orthorhombic lithium tartrate (C4H4Li2O6) (C2221, No. 20); r²SCAN+rVV10; gap slope with pressure -70.1 meV/GPa; calculated gap slope with log volume 2.08 eV; calculated least direct gap slope with log volume 2.51 eV; hydrostatic bulk modulus 29.6 GPa